- LiO2V in C2/m: r2SCAN+U me* (DOS) 3.0 m_0, Nc at 300 K 1.3e+20 cm⁻³, energy separation to the next conduction band of the same spin 1.04 eV, hole effective mass mp* 2.8 m_0, hole DOS mass mdh 3.6 m_0, effective valence band density of states (300 K) 1.7e+20 cm⁻³